formula; symmetry; functional; average distance from the Ti site to its 10 nearest neighbors [angstrom]
CoPtTi2Si4; Pm; r2SCAN meta-GGA; 2.743